Calculated properties

## pair of neutral Al and Mn atoms in vacuum, lowest-energy state found, separate α and β spatial orbitals
scalar-relativistic r2SCAN results
remark: spin-contaminated, so the true ground state's may differ
difference between the numbers of majority- and minority-spin electrons at 0.8 Å: 0.00
difference between the numbers of majority- and minority-spin electrons at 1.6 Å: 4
difference between the numbers of majority- and minority-spin electrons at 1.8 Å: 4
difference between the numbers of majority- and minority-spin electrons at 2 Å: 4
difference between the numbers of majority- and minority-spin electrons at 2.2 Å: 4

## gas-phase fragmentation of the ScCl3(OH2)⁻ anion to ScCl3⁻ and neutral H2O
ωB97M-V//ωB97X-D3(BJ) results
remark: not checked against measurements
dissociation energy at 0 K: 0.40 eV

## K on Ta's site in amorphous Ta4N5, mean over sites
PBEsol on r2SCAN geometries results
remark: not checked against measurements; a learned potential made the glass; some hops differ from the host atom's; only 1 site gave a value; sites were chosen for an easy hop of the host's atom
solute–vacancy binding energy for an adjacent Ta vacancy (positive = attraction): -0.56 eV
activation energy offset from tantalum self-diffusion by vacancy hopping (migration energy difference minus vacancy binding energy): 2.41 eV

## the gas-phase dissociative ionization e⁻ + SiH3(NEtMe) → SiH2(NEtMe) + H⁺ + 2 e⁻
B2GP-PLYP-D3(BJ)//ωB97X-D3(BJ) results
remark: not checked against measurements
thermochemical reaction threshold ΔE(0 K): 17.27 eV

## monoclinic hafnium dioxide, substitutional Os on the Hf site, spin state with total moment 2 μB for defect charge +2 and 3 μB for defect charge +1
r2SCAN results
remark: a lower electronic state was found; such energies were too low in their lab check
vertical luminescence energy for conduction-band electron capture, initial defect charge +2: 2.20 eV

## step in which adsorbed CCHCHO and adsorbed O react to give adsorbed CCHCO and adsorbed OH on Co(0001)
optB88-vdW//rev-vdW-DF2 results
remark: the same calculation in rev-vdW-DF2 missed its lab check
activation energy relative to the separately adsorbed reactants: 1.52 eV

## 2H-molybdenum(IV) sulfide, substitutional F on the S site, 2H phase, at the experimental lattice parameters, q = -1
r2SCAN results
Bader atomic charge at a single Mo site (distance to defect centre: 3.5 Å): 1.24 e
Bader atomic charge at a single S site (distance to defect centre: 3.8 Å): -0.62 e
Bader atomic charge at a single S site (distance to defect centre: 4.1 Å): -0.63 e
average Bader charge of 2 S atoms 4.8 Å from the defect center: -0.65 e

## the reaction AlFI* → AlI* + F* on Al/Ir-terminated IrAl(110)
optB88-vdW//rev-vdW-DF2 results
remark: this method puts whole depositions too far uphill
reaction energy for separately adsorbed reactants and products: 0.79 eV

## tetragonal lead titanium oxide, interstitial H atom
HSE06 results
remark: a lower state may be missing; a charge may not be stable
spectral width of the emission at T = 300 K (h⁺ capture, initial q = 0): 0.67 eV

## gaseous Rh(acac)3⁺, doublet, cation of: tris(acetylacetonato)rhodium
ωB97X-D3(BJ) results
min. Rh-O distance (centre to ligand): 1.952 Å
max. central atom-ligand distance d(Rh-O): 2.034 Å
smallest O–Rh–O bond angle: 85 °
maximum O-Rh-O angle: 178 °

## Mg-Zr co-doped wurtzite Al0.75Sc0.25N with 8.33% Mg and 8.33% Zr on the cation sites, single-domain, fully relaxed Al28Sc12Zr4Mg4N48 supercell, one special quasi-random structure
HSE06 results
remark: the same calculation in r2SCAN+rVV10 missed its lab check
d33 piezoelectric coefficient: 30.0 pm/V
d31 piezoelectric coefficient: -10.7 pm/V
d15 piezoelectric coefficient: -2.4 pm/V
d33,f (clamped film, along c): 14.88 pm/V

## Ge(001) surface with a 2×1 surface unit cell and Cl termination, reaction SiCl2(g) + Cl* → SiCl3* (insertion in a surface bond) at a surface Ge atom, surface cell area 2.56 nm²
transition-state theory on r2SCAN+rVV10 results
remark: not checked against measurements
log₁₀ of the rate of crossing the barrier from the gas, per free site, in s⁻¹, at p = 1 Torr and T = 300 °C: 2.2
log₁₀ of the rate of crossing the barrier from the gas, per free site, in s⁻¹, at p = 1 Torr and T = 400 °C: 2.1
log₁₀ of the rate of crossing the barrier from the gas, per free site, in s⁻¹, at p = 1 Torr and T = 500 °C: 2.0
base-10 logarithm of the rate constant (s⁻¹) at 300 °C, with the adsorbed state as the initial state: 11.0
base-10 logarithm of the rate constant (s⁻¹) at 400 °C, with the adsorbed state as the initial state: 11.1
base-10 logarithm of the rate constant (s⁻¹) at 500 °C, with the adsorbed state as the initial state: 11.2